Calculations on PbSi2Ge3 (Imm2) with v2-sregTM yield a density of states within about 0.2 eV of the Fermi level of 0.049 states/eV per atom.
With rev-vdW-DF2, we obtain for tetragonal CuPd2V (P4/mmm, no. 123) (remark: without LO-TO splitting) a top optical phonon of 259 cm⁻¹.